r2SCAN meta-GGA run on Hf5Si3 (P63/mcm) finished: ρ = 11.05 g/cm^3, decomposition energy ΔEd (compound minus competing phases) = 38 meV per atom, cohesive energy = 6.51 eV per atom, total DOS at the Fermi energy = 0.36 per eV per atom [lab value: density 10.83 g/cm³ (Mn5Si3 type)]
r2SCAN meta-GGA run on orthorhombic Hf2Nb5Ga3Al20 (Cmmm) finished: ρ = 5.41 g/cm^3, decomposition energy ΔEd (compound minus competing phases) = 35 meV per atom, cohesive energy = 4.58 eV per atom, total DOS at the Fermi energy = 0.17 per eV per atom
r2SCAN meta-GGA run on hexagonal Ti2Ni3Pd3 (P63/mmc) finished: ρ = 9.29 g/cm^3, decomposition energy ΔEd (compound minus competing phases) = 74 meV per atom, cohesive energy = 4.94 eV per atom, total DOS at the Fermi energy = 0.20 per eV per atom
r2SCAN0 run on rhombohedral CdPd7BrF15 (R3) finished: ρ = 6.40 g/cm^3, decomposition energy ΔEd (compound minus competing phases) = 53 meV per atom